Within DFT-PBEsol, ordered ZnSe0.5S0.5 (P-4m2) (m/n superlattice, m = 2, n = 2) is found to have an electron effective mass of 0.13 m_e.
Within DFT-PBEsol, TaNbFe2Ni4 (Pmma) (m/n superlattice, m = 2, n = 2) is found to have an electronic DOS in a window of about ±0.4 eV centered on the Fermi energy of 0.785 states/eV per atom, a spin polarization ratio near the Fermi energy of -48.80 %, a maximum atom-resolved spin moment of 0.899 Bohr magnetons, a MCA energy (positive for easy-axis anisotropy) of 0.005 meV atom⁻¹, a Ku of 0.066 MJ/m³ and an orbital contribution to the magnetic moment of the most magnetic element of 0.037 Bohr magnetons.